Calculations on the (100) surface of SnGeO4 (Cmmm) (16.3 Å film) with RPBE (remark: doubtful: it includes the strain energy of another functional's geometry) yield a surface formation energy of 0.79 J m⁻².

With PBE+D4, we obtain for an ordered HgS₀.₅Se₀.₅(11-20) slab (P3m1, No. 156) (t_film = 6.5 Å) (remark: doubtful: it includes the strain energy of another functional's geometry) a surface formation energy of 0.29 J m⁻².